First-principles data

Crystal  Symmetry  System  Method  Remark  Result
Al1 Co1 S7 Y3  P6₃  (10-10) facet, S termination above S and Y  r2SCAN meta-GGA  -  on-site magnetic moment μ of the outermost Co atoms 2.41 μB
α-arsenic tritelluride  C2/m  Te(As) center, crystallographic site 4i, (x, y, z) = (0.12, 0, 0.44)  DD-RSH-CAM  further charges may be stable  (+1/0) level relative to the valence band maximum 0.63 eV; (+1/0) level's depth below the conduction band minimum 0.00 eV
Co2 In1 Y1  Pmma  (101) facet, Co termination above In  r2SCAN meta-GGA  -  electron work function 4.2 eV
O4 Y2 Zn1  C2/m  Al(Zn) center, at the allowed chemical potentials that minimize its formation energy  r2SCAN with HSE06 band edges  further charges may be stable  formation energy at the VBM for charge state +1 -2.45 eV; formation energy at the VBM for charge state -1 4.14 eV